## HfVSi2O7 in C2, N substituting for O (site 1 of 4), 1 in 21
PBEsol results
remark: doubtful
theoretical largest spacing between adjacent energy levels near the Fermi level: 2.112 eV

## Y4Au3Zn (1 1 0) in P4/mmm, #123, 5.0 Å film
r2SCAN results
density of electronic states g(E) within roughly 0.2 eV on either side of the Fermi level: 0.969 states/eV per atom

## B3 TiC, neutral Ti-site vacancy, 54-atom cell, Ti-rich
r2SCAN results
defect formation energy: 8.53 eV

## SrO2 in Pnma, #62
DD-RSH-CAM results
onset energy of strong light absorption (abs. coeff. 10/μm): 7.817 eV
R(589 nm): 5.003 %
real part of the complex refractive index at 589 nm: 1.576
589 nm extinction coefficient: 0.000
real part of the complex refractive index at 193 nm: 1.694
193 nm extinction coefficient: 0.000

## NbWMn4 in P-3m1, #164
PBEsol results
heat of formation: -0.17 eV atom⁻¹

## HfNbTi2O8 in Pmm2, #25, neutral Ti-site vacancy (site 2 of 2), 24-atom cell, from the pure elements
MACE-MPA-0 (machine-learned potential) results
defect formation energy: 9.25 eV

## RbLiSnF6 in P312, #149, neutral H interstitial defect, 27-atom cell
r2SCAN results
total magnetic moment per cell: 1 Bohr magnetons

## ZrTaC2 in P3m1, neutral Zr-on-Ta antisite (site 1 of 3), 36-atom cell
PBEsol results
density of electronic states g(E) within roughly 0.4 eV on either side of the Fermi level: 0.265 states/eV per atom

## Fe2PdAl2B2 in Cmmm, #65
HISS results
magnetic moment: 0.58 μB/atom

## Ni5Ga2Sb (1 0 0) in I4/mmm, #139, 5.6 Å film
LDA results
density of electronic states g(E) within roughly 0.2 eV on either side of the Fermi level: 0.749 states/eV per atom

## TiFe2Al5 in I4/mmm, #139
r2SCAN results
atomic volume: 14.1 Å³ per atom

## Ta2NbCo9 in R-3m, #166
HSE06 results
density of electronic states g(E) within roughly 0.4 eV on either side of the Fermi level: 0.418 states/eV per atom